{"formula": "beta-gallium(III) oxide", "sg": "C2/m, No. 12", "case": "sulfur on the oxygen site adjacent to sulfur on the oxygen site, charge +1, spin 1/2, on the O site with 3 Ga at a mean 1.91 Å and the O site with 3 Ga at a mean 1.91 Å, about Ci symmetry, nucleus: Ga with 4 O at 1.83 to 1.86 Å, 4.77 Å from the atom with the most spin, mean of 2 alike", "xc": "DFT-HSE06", "remark": "this charge is never the stable one; the isotropic part lacks core polarization", "isotropic hyperfine parameter a(⁶⁹Ga) [MHz]": 12.9, "dipolar hyperfine coupling T(⁶⁹Ga) (A∥ = A_iso + 2T) [MHz]": 1.22}
{"formula": "amorphous In-Zn-O with In:Zn = 1:5", "case": "Zn atom (neighbours O at 1.94, 1.96 and 2.03 Å; H at 1.70 Å; nearest metal Zn at 3.00 Å; 1.7 Å from the defect) at an O vacancy holding one H (charge -1; as H on metal; the missing O was bonded to 2 In and 2 Zn; nearest metals Zn at 1.8 Å, In at 2.3 Å, In at 2.4 Å, Zn at 2.7 Å and Zn at 3.6 Å)", "xc": "LAK on r²SCAN geometries", "remark": "such values missed their lab check; a learned potential made the glass; it may ionize in a larger cell; metals trap two of the electrons, and in HSE06 such forms are almost never as stable as charge +1", "nuclear quadrupole coupling constant C_Q of ⁶⁷Zn [MHz]": 13.1, "quadrupole asymmetry parameter η": 0.65}